DFT results

compound  space group  system  method  remark  isotropic ²⁹Si hyperfine coupling a [MHz]  axial ²⁹Si hyperfine coupling b (A∥ = a + 2b) [MHz]
4H-SiC  P63mc  vanadium (V, which isn't a vacancy) on Si's site next to interstitial C, 4H polytype, charge +1, spin 1, on the quasi-cubic site of Si, about C3v symmetry, nucleus: Si with 4 C at 1.86 to 1.92 Å, 3.93 Å from the atom with the most spin, mean of 3 alike  PBEsol on HSE06 geometries  the ground state is unsure; the isotropic part lacks core polarization  -12.8  -1.75